Computed values

| Formula | Symmetry | Case | Theory | Result |
|---|---|---|---|---|
| Ba₂Au₂Sn | C2/c | - | PBEsol | E_form -0.72 eV per atom |
| Cu₂Bi₂HfO₄SeS | Cmcm | - | r2SCAN | E_form -1.56 eV per atom |
| FePt₃Ni₁₂ | P4/mmm | on the lattice of FeCo3Ni12 | PBEsol | calculated band gap 0.00 eV |
| C₈H₂F₄O₄ | C2/m | at 4.5 GPa | HSEsol | calculated minimum direct band gap 5.256 eV |